First-principles data

According to HSE06, Cs2SrMnBr6 (P-3m1) has a volume per atom of 40.1 Å3/atom.